DFT results

compound & symmetry & case & lab value & method & remark & result \\
\hline
V$_{2}$Fe$_{3}$Co & P6$_{3}$/mmc, #194 & - & - & MACE-MPA-0 (machine-learned potential) & - & E$_{f}$ -0.04 eV per atom \\
Ir3GaC & Pm-3m & - & - & HSE06 & - & average volume per atom 13.2 Å³/atom \\
AlB2-type VB$_{2}$ & P6/mmm, #191 & - & - & SOGGA11 & - & N(E) within ~0.4 eV of E$_{F}$ 0.496 states/eV per atom \\
MgCd2Cl6 & C2/m & - & - & GW (G0W0@PBE) & - & theoretical band gap E$_{g}$ 5.83 eV \\
MoSiGe & P3$_{2}$12, #153 & (11-20) biaxial strain, ε = -1.5% & - & r²SCAN & - & average volume per atom 13.9 Å³/atom \\
GaAl$_{2}$B$_{5}$N$_{8}$ & P3m1, #156 & - & - & LDA & - & theoretical band gap E$_{g}$ 0.00 eV \\
ordered Ta$_{0.25}$Nb$_{0.75}$S$_{1.25}$Te$_{0.75}$ & P3m1, #156 & - & - & rev-vdW-DF2 & - & average volume per atom 21.9 Å³/atom \\
Ge4Si3C & R3m & +3% biaxial strain in the (11-20) plane, other dimensions held & - & GFN1-xTB (tight binding) & - & N(E) within ~0.2 eV of E$_{F}$ 0.126 states/eV per atom; strain energy 21.01 meV atom⁻¹; mean in-plane stress σ$_{∥}$ (positive = tensile) 4.630 GPa \\
Ti$_{4}$SnS$_{10}$ & C2/m, #12 & - & - & rev-vdW-DF2 & doubtful: the gap is so narrow that the bands may be crossed or inverted & theoretical band gap E$_{g}$ 0.13 eV \\
ordered Cs$_{2}$AgP$_{0.5}$As$_{0.5}$ & Amm2, #38 & (100) biaxial strain, ε = -0.8% & - & r²SCAN & doubtful & m$_{e}$* 0.40 m0 \\
HfTiS4 & I-4 & - & - & PET-MAD-S 1.6+D3(BJ) (machine-learned potential) & - & elastic stiffness coefficient c$_{44}$ 12.75 GPa; Hill-averaged Poisson ratio 0.276; speed of sound (longitudinal, polycrystalline) 2.679 km/s; transverse sound velocity v$_{t}$ of the polycrystalline aggregate 1.490 km/s; elastic Debye temperature θ$_{D}$ 166.3 K \\
chalcopyrite ZnSnP$_{2}$ & - & (001) biaxial strain, ε = +2% & - & MGGAC & - & median optical transition energy E$_{med}$ 4.905 eV \\
CeNi$_{2}$P$_{2}$ & I4/mmm, #139 & (100) biaxial strain, ε = +1.6% & - & r²SCAN & - & strain energy 5.987 meV atom⁻¹; mean in-plane stress σ$_{∥}$ (positive = tensile) 4.033 GPa \\
TiZrBi & P4/nmm, #129 & - & - & vdW-DF3-opt2 & without LO-TO splitting & highest Γ-point phonon frequency 217 cm^-1 \\
BiI & F-43m, #216 & - & BiI (C2/m): formation enthalpy = -13.33 kcal/mol (298 K) & r²SCAN+D3(BJ) & - & E$_{f}$ 0.53 eV per atom \\
Tl$_{2}$BiO$_{5}$ & C2/c, #15 & - & - & r²SCAN & - & N(E) within ~0.4 eV of E$_{F}$ 0.191 states/eV per atom \\